Crystal  Symmetry  Case  Method  Remark  Result
N on O's site near the interface of monoclinic HfO2(001) on amorphous SiO2  -  0.5 Å into monoclinic HfO2 from interface 2, site bonded to 2 Hf + 1 Si  TASK  one site in one model; involves a charge at which the stack's own anions bond to each other; the same calculation in HSE06 missed its lab check  spacing of the (q/q−1) and (q+1/q) charge transition levels, U_eff = ε(q/q−1) − ε(q+1/q), at q = +1 0.11 eV; spacing of the (q/q−1) and (q+1/q) charge transition levels, U_eff = ε(q/q−1) − ε(q+1/q), at q = 0 1.04 eV
diamond-cubic Ge  Fd-3m  Al on Ge's site next to Al on Ge's site, net spin 0 μB at charge 0 and 1 μB at charge -1  HISS + one-dimensional multiphonon theory with HSE06 coupling  a lower electronic state was found; the pair isn't bound at some charges; the carrier changes its orbital on the way; from an extrapolated curve; such values missed their lab check badly, and real capture can be far faster  electron trapping cross-section at room temperature, direct multiphonon mechanism, trap charge 0 before capture 5.7e-20 cm²
SiClI2(ads) → SiClI(ads) + I(ads) on NiSi(010) (Ni/Si termination, b < a < c)  -  -  r2SCAN+rVV10//rev-vdW-DF2  not checked against measurements  reaction energy with each species adsorbed separately -1.07 eV
VN  No. 187  vacancy-mediated migration of osmium, N-site substitutional–vacancy pair, vacancy also on the N site  r2SCAN  this method missed its lab check  diffusion activation energy at constant vacancy concentration 1.97 eV
gaseous TeCl(OtBu)  -  name: (tert-butoxo)chlorotellurium  binary-encounter-Bethe (BEB) theory on G0W0 levels//ωB97X-D3(BJ)  this method missed its lab check  maximum total ionisation cross section by electron impact 21.9 Å²
α-cristobalite SiO2(101) with 4.9 single Si-OH groups per nm²  -  reaction O-Ta(NMe2)4* + O3 → O-Ta(NMe2)3(NMeCH2-OOOH)* (oxidant's insertion; following O-H* + Ta(NMe2)5 → O-Ta(NMe2)4* + HNMe2; the grafted Ta is bonded to one O of the surface), surface supercell of 1.63 nm²  ωB97M-V//r2SCAN+rVV10  not checked against measurements  reaction energy relative to the separated reactants -2.59 eV
Ru  No. 194  solute element Co at the (0001)-oriented free surface, one Co adatom for each 8.1 Å of step, occupying an hcp hollow on the terrace, with the square-microfaceted close-packed A step, on a non-reconstructed (01-19) vicinal face whose terraces average 10.5 Å across and are bounded alternately by A and B steps  PBEsol  converged only to about 0.04 eV  work-function shift Δφ with respect to the clean surface -0.14 eV
rhombohedral YOF  No. 166  Cd_{Y}  G0W0@r2SCAN + r2SCAN relaxation energies  a charge may not be stable; an unsure finite-size correction; the carriers may be the host's own; the host's gap may be too narrow; not converged with the cell's size; not checked against measurements  (-4/-3) transition level above the valence band 7.41 eV